Compound  Space group  Case  Theory  Remark  Result
NbSi2  #180  vacancy-assisted tantalum migration, substitutional on the Nb site, paired with a Nb vacancy, chemical potentials limited by the elemental phases or spontaneous vacancy formation, competing compounds neglected  r²SCAN  this method missed its lab check; an upper bound; diffusion in real samples may be far faster  E_a for diffusion, equilibrium c_v, Nb-rich 9.01 eV; E_a for diffusion, equilibrium c_v, Si-rich 7.41 eV
HfN  #225  vacancy-assisted tin migration, substitutional on the Hf site, paired with a Hf vacancy, chemical potentials limited by the elemental phases or spontaneous vacancy formation, competing compounds neglected  PBEsol on r2SCAN geometries  the same calculation in r2SCAN missed its lab check; diffusion in real samples may be far faster  E_a for diffusion, equilibrium c_v, Hf-rich 5.91 eV; E_a for diffusion, equilibrium c_v, N-rich 4.01 eV
AlOs  #221  vacancy-assisted tantalum migration, substitutional on the Al site, paired with an Al vacancy, chemical potentials limited by the elemental phases or spontaneous vacancy formation, competing compounds neglected  PBEsol on r2SCAN geometries  the same calculation in r2SCAN missed its lab check; diffusion in real samples may be far faster  E_a for diffusion, equilibrium c_v, Os-rich 7.26 eV; E_a for diffusion, equilibrium c_v, Al-rich 7.96 eV
NbC  #225  vacancy-assisted iridium migration, substitutional on the Nb site, paired with a Nb vacancy, chemical potentials limited by the elemental phases or spontaneous vacancy formation, competing compounds neglected  r²SCAN  this method missed its lab check; diffusion in real samples may be far faster  E_a for diffusion, equilibrium c_v, Nb-rich 7.14 eV; E_a for diffusion, equilibrium c_v, C-rich 7.07 eV
MoN  Pnma  Sn migration by the vacancy mechanism, on Mo's site, paired with a vacancy of Mo, axes b < c < a, rich limits set by the pure elements or spontaneous vacancies, ignoring other compounds  RPBE on r2SCAN geometries  the same calculation in r2SCAN missed its lab check; the perfect host can distort, which makes this less sure; a structure wasn't relaxed in its final electronic state; diffusion in real samples may be far faster  E_a for diffusion, equilibrium c_v, Mo-rich 2.30 eV; E_a for diffusion, equilibrium c_v, N-rich 1.86 eV
Mo  #229  vacancy-assisted cadmium migration, substitutional on the Mo site, paired with V_Mo  RPBE on r2SCAN geometries  the same calculation in r2SCAN missed its lab check on differences between solutes  activation energy for diffusion including vacancy formation, thermal equilibrium vacancies 3.60 eV; Q at fixed vacancy concentration 0.81 eV
AlNi  #221  vacancy-assisted osmium migration, substitutional on the Ni site, paired with a Ni vacancy, chemical potentials limited by the elemental phases or spontaneous vacancy formation, competing compounds neglected  RPBE on r2SCAN geometries  the same calculation in r2SCAN missed its lab check; diffusion in real samples may be far faster  E_a for diffusion, equilibrium c_v, Ni-rich 4.52 eV; E_a for diffusion, equilibrium c_v, Al-rich 3.48 eV
AlMo3  #223  vacancy-assisted palladium migration, substitutional on the Mo site, paired with a Mo vacancy, chemical potentials limited by the elemental phases or spontaneous vacancy formation, competing compounds neglected  r²SCAN  this method missed its lab check; an upper bound; diffusion in real samples may be far faster  E_a for diffusion, equilibrium c_v, Mo-rich 5.81 eV; E_a for diffusion, equilibrium c_v, Al-rich 5.47 eV
AlV2C  #194  vacancy-assisted nickel migration, substitutional on the Al site, paired with V_Al  optB86b-vdW on r2SCAN geometries  the same calculation in r2SCAN missed its lab check; diffusion in real samples may be far faster  activation energy for diffusion including the vacancy formation energy relative to bulk aluminum 3.77 eV
AlRu  #221  vacancy-assisted silicon migration, starting pair Si_Ru–V_Ru, lowest pair with Si at Al's site, elemental or spontaneous-vacancy rich limits, no competing compounds  PBEsol on r2SCAN geometries  the same calculation in r2SCAN missed its lab check; diffusion in real samples may be far faster  E_a for diffusion, equilibrium c_v, Ru-rich 2.71 eV; E_a for diffusion, equilibrium c_v, Al-rich 1.46 eV
MoP  #187  vacancy-assisted indium migration, substitutional on the P site, paired with a P vacancy, chemical potentials limited by the elemental phases or spontaneous vacancy formation, competing compounds neglected  r²SCAN  this method missed its lab check; diffusion in real samples may be far faster  E_a for diffusion, equilibrium c_v, Mo-rich 3.65 eV; E_a for diffusion, equilibrium c_v, P-rich 5.06 eV
Hf  #194  vacancy-assisted germanium migration, substitutional on the Hf site, paired with V_Hf  optB86b-vdW on r2SCAN geometries  the same calculation in r2SCAN missed its lab check on differences between solutes  activation energy for diffusion including vacancy formation, thermal equilibrium vacancies 2.99 eV; Q at fixed vacancy concentration 0.67 eV
TaN  #189  vacancy-assisted bismuth migration, substitutional on the Ta site, paired with a Ta vacancy, chemical potentials limited by the elemental phases or spontaneous vacancy formation, competing compounds neglected  optB86b-vdW on r2SCAN geometries  the same calculation in r2SCAN missed its lab check; may not be converged with the cell's size; diffusion in real samples may be far faster  E_a for diffusion, equilibrium c_v, Ta-rich 7.46 eV; E_a for diffusion, equilibrium c_v, N-rich 4.78 eV
Ti3SiC2  #194  vacancy-assisted manganese migration, substitutional on the Si site, paired with V_Si  PBEsol on r2SCAN geometries  the same calculation in r2SCAN missed its lab check; diffusion in real samples may be far faster  activation energy for diffusion including the vacancy formation energy relative to bulk silicon 3.35 eV
Mo2C  #60  vacancy-assisted cadmium migration, on the Mo site, paired with a V_Mo, axes a < c < b, rich limits from the pure elements or spontaneous vacancy formation, competing phases ignored  r²SCAN  this method missed its lab check; diffusion in real samples may be far faster  E_a for diffusion, equilibrium c_v, Mo-rich 5.05 eV; E_a for diffusion, equilibrium c_v, C-rich 4.79 eV
AlTa2C  #194  vacancy-assisted potassium migration, substitutional on the Al site, paired with V_Al  RPBE on r2SCAN geometries  the same calculation in r2SCAN missed its lab check; diffusion in real samples may be far faster  activation energy for diffusion including the vacancy formation energy relative to bulk aluminum 3.20 eV